Simulation summary

| Formula | Symmetry | System | Method | Result |
|---|---|---|---|---|
| WTaSTe3 | P3m1 | at 2 GPa | vdW-DF-C09 | D(E) averaged from about 0.2 eV below to about 0.2 eV above EF 0.780 states/eV per atom |
| Si4TaW | Cmmm, No. 65 | -2.25% [001] uniaxial strain | DFT-LDA | theoretical band gap 0.00 eV |